Calculated properties

[LDA] B3-type GaN with cation-site occupancies of 12.5% Li and 25% Hf, zero stress, one Ga30Hf12Li6N48 special quasirandom structure (SQS) (remark: not checked against measurements): lattice constant a = 4.574 Å
[G0W0@ωB97X-D3(BJ)//ωB97X-D3(BJ)] gaseous AlCl2(OtBu), name: (tert-butoxo)dichloroaluminium: binding energy of occupied level 1 (counted from the highest, with levels of like energy grouped) = 10.9 eV
[DD-RSH-CAM] rutile germanium dioxide (P4_2/mnm, #136), substitutional Li impurity at the Ge site (Li(Ge)): distance from the Li atom to its nearest neighbour, O (charge -2) = 1.92 Å, displacement of the Li atom from the lattice site (charge -2) = 0.09 Å, distance from the Li atom to its nearest neighbour, O (charge -3) = 1.99 Å, displacement of the Li atom from the lattice site (charge -3) = 0.01 Å
[ωB97M-V/C-PCM//B3LYP-D4] the aqueous cleavage of the Ga-O bond of GaF2(H2O)-OGa(OH)2(H2O) (a cluster model of Ga2O3) by HF2⁻, 3 further explicit waters, etchant at 1 mol/L, a path on which the metal first binds the new group (remark: this method missed its lab check; the change with temperature is unreliable; the metal has fewer neighbors than in many solids, so may react far more easily than its film; the metal may hold too few waters; ωB97M-V's barriers on metals are below measured ones; forms with a further bridge, which can be much lower, were left out): log10 of the Eyring rate per bond in s⁻¹ (80 °C, 1 mol/L of etchant) = 7.3
[HSE06 on r2SCAN geometries] non-crystalline In-Ga oxide of metal composition In:Ga = 1:2, O atom (bonded to 1 In and 3 Ga; 3.06 Å from the defect) at an O vacancy holding one H (charge +1; as H on metal; the missing O was bonded to 2 In and 1 Ga; nearest metals Ga at 1.7 Å, In at 2.1 Å, In at 2.3 Å, Ga at 3.4 Å and Ga at 3.5 Å) (remark: such values missed their lab check; a learned potential made the glass): quadrupole coupling C_Q of ¹⁷O = 3.13 MHz
[r2SCAN on HSE06 geometries] wurtzite AlN (P63mc), K on Al's site, charge -1, spin 1/2, about Cs symmetry, nucleus: N with 4 Al at 1.86 to 1.90 Å, 2.73 Å from the atom with the most spin, mean of 2 alike: quadrupole coupling eQVzz/h of ¹⁴N = -0.23 MHz, net spin on the atom (in its Voronoi cell) = 0.048 electrons
[r2SCAN+rVV10] (01-12) facet of InF3, reaction In(PEt3)2* + 3 F* → In vacancy + InF3(PEt3)2(g) at a top In atom (originally bonded to 6 F), lateral cell area of 1.17 nm² (remark: not checked against measurements; a state may be metastable; crowded by its periodic images): desorption energy of the etch product = 3.85 eV
[rev-vdW-DF2] bare Ru(0001), band of the symmetric In-C stretch of CH3 bonded to In (one mode per cell) at the reacting site after the step InMe3 → InMe2* + Me*, 1.0 nm² cell (remark: such values missed their lab check in r2SCAN+rVV10; the product may have lower forms): harmonic wavenumber = 433 cm-1
[HSE06 + transition-state theory with a kT/h prefactor] Si dangling bond (Si₂Ge back-bonds) near the interface of HfO2/SiO2 with Si0.5Ge0.5(001) strained to the Si lattice, 0.5 Å into the Si0.5Ge0.5 from interface 1, the upper (001) face of Si0.5Ge0.5 against SiO2, total charge +1, reaction: Si-H → bare Si + H in a nearby bond (remark: one path at one site in one model; a carrier stays in the bands, so the reacting atoms have another charge; this method missed its lab check): log10 of the zero-point-corrected forward rate per second (at 125 °C) = -18.4, log10 of the zero-point-corrected forward rate per second (at 400 °C) = -5.4
[PBEsol on rescaled r2SCAN geometries] added carbon atom in amorphous TaC, one supercell, lowest-energy site, Ta at 2.13, 2.15, 2.19, 2.20 and 2.36 Å, without ZPE (remark: not checked against measurements; the glass itself settled at a site, which makes this unsure; a cell of the glass isn't fully settled; a most stable site has a host atom moved to another place, and a lower one may have been missed; a learned potential made the glass): solution energy at the most stable site (per atom, from diamond) = -0.91 eV
[rev-vdW-DF2] clean NiAl(110) surface, ordered monolayer of the carboxylic acid C12H22O2 (R-COOH → RCOO* + ½ H2, R = undec-10-enyl), Γ = 4.33 molecules nm⁻², 1/cell (remark: this kind of calculation missed its lab check): monolayer thickness (from the uncoated surface's top atom to the molecules', not counting H) = 13.6 Å
[r2SCAN+rVV10 on r2SCAN geometries] amorphous SiO2 with 2.1 OSiMe3 and 2.1 OH per nm², one impact of a neutral 50 eV Ar atom, incident along the normal, aimed at a point 0.1 Å from the highest Si atom, on a line that passes 1.55 Å from H 1.8 Å above the top and 1.67 Å from H 1.9 Å above the top, slab at 0 K (remark: not checked against measurements; a longer run might end differently; one trajectory, not a mean; a learned potential made the glass): lasting energy change (of the relaxed slab and whatever left it, at rest, over the untouched slab and the free projectile) = 3.86 eV
[HSE06-D3(BJ)//r2SCAN+rVV10 with a ωB97M-V cluster correction] hydrogen-terminated germanium (111) with one Ge-H bond per top-layer atom, etch step (*Ge)GeCl3 → *GeCl + GeCl2(g) (GeCl2 leaving), periodic slab with a lateral area of 1.25 nm² (remark: r2SCAN+rVV10 missed its lab check on barriers): activation barrier = 1.23 eV, reverse barrier (from the adsorbed products) = 0.69 eV, overall barrier (largest rise from any state to a later one, desorption included) = 1.23 eV
[GGA-PBEsol] single aluminum atom on the (0001) face of zinc (remark: the same calculation in r2SCAN+rVV10 missed its lab check on barriers): hopping diffusion barrier in the easiest direction = 0.033 eV
[r²SCAN] non-crystalline In–Ga–Zn oxide with [In]:[Ga]:[Zn] = 2:1:2, O atom (bonded to 1 In, 2 Ga and 1 Zn; to 1 In, 1 Ga and 1 Zn without the defect; 3.19 Å from the defect) at an O vacancy with one H 2.9 Å away (charge -1; as H on metal; the missing O was bonded to 2 Ga and 1 Zn; the metals nearest to the vacant site are In at 2.1 Å, In at 2.1 Å, Zn at 2.2 Å, Zn at 3.3 Å and Ga at 3.4 Å) (remark: such values missed their lab check; a learned potential made the glass; it may ionize in a larger cell; metals trap two of the electrons, and in HSE06 such forms are almost never as stable as charge +1; includes a lasting rearrangement of the glass): quadrupole coupling C_Q of ¹⁷O = 4.81 MHz, field-gradient asymmetry η = 0.16
[PBEsol on HSE06 geometries] monoclinic gallium oxide, substitutional N impurity at the O site paired with a Ga interstitial (N(O)–Ga(i)), charge +1, spin 1/2, on the O site with 3 Ga at a mean 1.87 Å, about Cs symmetry, nucleus: Ga with 4 O at 1.85 to 2.14 Å and 1 Ga at 2.52 Å, part of the defect, 2.52 Å from the atom with the most spin (remark: this charge is never the stable one): quadrupole coupling eQVzz/h of ⁶⁹Ga = -30.7 MHz, net spin on the atom (in its Voronoi cell) = 0.157 electrons
[HSE] 3C-silicon carbide (F-43m, #216), substitutional B impurity at the C site paired with a substitutional B impurity at the Si site (B(C)–B(Si)), 3C polytype, charge +1, spin 1/2, about Cs symmetry, nucleus: C with 4 Si at 1.87 to 1.89 Å, 3.1 Å from the atom with the most spin, mean of 2 alike (remark: probably depends on the cell's size): principal ¹³C hyperfine value (smallest in size) = -0.50 MHz, principal ¹³C hyperfine value (middle in size) = -0.85 MHz, principal ¹³C hyperfine value (largest in size) = 6.90 MHz, core-polarization part of the isotropic ¹³C hyperfine coupling = -2.81 MHz
[rev-vdW-DF2] clean Ag(111), ordered monolayer of the phosphonic acid C4H11O3P (R-PO(OH)2 → RPO3* + H2, R = butyl), Γ = 3.47 molecules nm⁻², 1/cell: number of gauche bonds in the tails = 0 per cell, mean number of bonds to the surface = 6 per molecule, mean bond length from the molecule's O to the surface's Ag = 2.36 Å
[HSE06 on r2SCAN+rVV10 geometries] layered hexagonal (held flat) ZnO with La on 12.5% of the cation sites and compensating vacancies on 6.25% of the cation sites, stress-free, one quasi-random Zn39La6O48 cell (remark: not checked against measurements): highest filled level relative to the wurtzite phase's (aligned at the anions) = 0.06 eV, lowest empty level relative to the wurtzite phase's (aligned at the anions) = -0.09 eV
[HSE] O vacancy with added H near the amorphous Al2O3/amorphous InGa3Zn2O8 interface, 2.0 Å from interface 1 on the amorphous Al2O3 side (remark: one site in one model; the defect moves or rebonds away from this site; an unsure charge correction; a lower structure may be missing; the passivant doesn't stay bonded at the defect; binding against interstitial H probably comes from the glass's unlike sites, not an attraction; includes a wider rearrangement of the stack; not checked against measurements): binding energy (positive if bound) relative to interstitial H 4.1 Å into the amorphous Al2O3 (Fermi level at mid-gap of amorphous InGa3Zn2O8) = 0.35 eV
[r2SCAN+rVV10] H-terminated Si(001)-(2×1), reaction GeH3SiH3(g) + H* → SiH3* + GeH4(g) (exchange with a surface group; the molecule's Si atom gives one of its own H atoms to the leaving group, and takes the surface's) at a surface Ge atom next to Si, periodic cell with a 2.36 nm² cross section (remark: its k-points omit Γ, so the gap may be too wide): lowest unoccupied level of the slab (after the step, with any gaseous product gone, relative to vacuum) = -3.39 eV
[PBEsol ΔSCF on HSE06 geometries] amorphous HfO2 on amorphous InGaZn4O7, added Si atom (bonded to 4 O at 1.61 to 1.70 Å; 2.3 Å into the amorphous InGaZn4O7 from the interface) at Si on Zn's site with added H (charge +3; 3.7 Å into the amorphous InGaZn4O7 from the interface) in a stack (remark: atoms' shifts narrowly missed their lab check; one small model of the interface; includes a wider rearrangement of the stack): core-level Si 2p binding energy (from the valence band maximum of amorphous InGaZn4O7, calibrated to one measured line) = 101.32 eV
[r2SCAN with half a core hole] non-crystalline In-Zn oxide of metal composition In:Zn = 1:5, O atom (of a hydroxyl; neighbours Zn at 2.04 Å (which has 4 O), Zn at 2.05 Å (4 O), In at 2.14 Å (5 O); H at 0.979 Å; 0.98 Å from the defect) at interstitial H (charge +1; as a hydroxyl; nearest metals In at 2.5 Å, Zn at 2.5 Å, Zn at 2.6 Å, Zn at 2.8 Å and Zn at 2.8 Å), spectral broadening 1 eV, measured ZnO peak used as the energy calibration standard (remark: such values missed their lab check; a learned potential made the glass; includes a lasting rearrangement of the glass): onset of the O K-edge absorption (where the cross-section reaches 0.25 Mb) = 533.47 eV, centroid of the O K-edge absorption (over 528 to 548 eV) = 540.25 eV, peak energy of the O K-edge absorption (the only peak) = 539.1 eV
[DD-PBE0 on HSE06 geometries] diamond (carbon), substitutional As paired with substitutional Be (As(C)–Be(C)), q = 0, S = 1/2, approximately C_3v symmetry: net spin on all the As atoms = 0.22 electrons, net spin on all the Be atoms = 0.13 electrons, net spin on all the C atoms = 0.65 electrons
[HSE] tetragonal SrTiO3 (I4/mcm), Tc on Ti's site, charge -1, spin 1, about C2h symmetry, nucleus: O with 2 Ti at 1.92 to 1.98 Å and 3 Sr at 2.74 to 2.78 Å, 4.39 Å from the atom with the most spin, mean of 4 alike (remark: some of the distortion may be the host's own): principal ¹⁷O hyperfine value (smallest in size) = -0.29 MHz, principal ¹⁷O hyperfine value (middle in size) = -0.32 MHz, principal ¹⁷O hyperfine value (largest in size) = -1.40 MHz, core-polarization part of the isotropic ¹⁷O hyperfine coupling = 0.35 MHz
[r2SCAN+rVV10] Pt(111)/wz-Al0.67Sc0.33N(0001)/Pt(111) heterostructure under short-circuit conditions, 8 cation planes thick, ordered alloy with zigzag chains of the rarer cation, fcc Pt strained to fit the film, abrupt single-domain model, polarized from bottom to top, with one N vacancy in the layer of cation plane 3 from the bottom, one per 55 Å², neutral cell, planes counted from the interface that the polarization points away from (remark: not checked against measurements): mean cation Bader charge in cation plane 7 = 2.23 e, mean cation Bader charge in cation plane 8 = 2.18 e
[HSE] monoclinic ZrO2 (P21/c), F on O's site next to Ti on Zr's site, charge 0, spin 1/2, on the O site with 3 Zr at a mean 2.09 Å, about C1 symmetry, nucleus: O with 2 Zr at 2.05 to 2.06 Å and 1 Ti at 2.08 Å, 2.08 Å from the atom with the most spin: principal ¹⁷O hyperfine value (smallest in size) = 0.61 MHz, principal ¹⁷O hyperfine value (middle in size) = 2.87 MHz, principal ¹⁷O hyperfine value (largest in size) = 3.22 MHz, core-polarization part of the isotropic ¹⁷O hyperfine coupling = -1.04 MHz
[r2SCAN + transition-state theory] O-vacancy defect in an a-In-Zn-O film composition of In:Zn = 5:1 (atomic), mean of the values at the individual sites (remark: a learned potential made the glass; not checked against measurements; leaves out hops that are too fast for the theory, which lowers the mean): log10 of the lowest-barrier hop's rate per second (charge +2, the vacancy moves, at 250 °C) = 7.6, log10 of the lowest-barrier hop's rate per second (charge +2, the vacancy moves, at 400 °C) = 8.8
[vdW-DF2] acetic acid adsorbed on Pt(111), with a quarter layer of O in fcc hollows (2×2), molecularly adsorbed at 0.94 per nm² (remark: not checked against measurements; at best metastable, as a reacted form is lower in r2SCAN+rVV10): adsorption energy (negative if bound) = -0.57 eV
[r2SCAN+rVV10] Si4O5N2 in non-crystalline form, reaction Si-N + HCl → Si-Cl + H-N of one molecule with one Si-N bond, final state for a typical Si–N bond (1.73 Å), Si coordinated by 2 O and 2 N, leaving N coordinated by 3 Si, angles to the bond 123° and 125° (remark: a learned potential made the glass; the attacked bond doesn't fully break): distance from the attacked Si to the leaving N = 2.08 Å, distance from the attacked Si to the molecule's Cl = 2.13 Å, distance from the molecule's Cl to the transferred H = 3.68 Å, distance from the leaving N to the transferred H = 1.03 Å
[r2SCAN+rVV10 on rescaled r2SCAN geometries] tantalum disilicide (P6_222, #180), V_Si–S complex (remark: not checked against measurements): log10 of the vacancies per host atom needed to trap half of the S (100 °C) = -85.5, log10 of the vacancies per host atom needed to trap half of the S (400 °C) = -47.4, log10 of the vacancies per host atom needed to trap half of the S (800 °C) = -29.7
[HSE] In on Hf's site near the interface of amorphous HfO2 on amorphous InGa3Zn2O8, 2.2 Å into the amorphous HfO2 from interface 2, at a site bonded to 6 O (remark: one site in one model; a metastable level; involves a charge at which the stack's own anions bond to each other; this method missed its lab check; includes rebonding): mass-weighted displacement ΔQ between the charge states (+1/0) = 11.5 amu^½ Å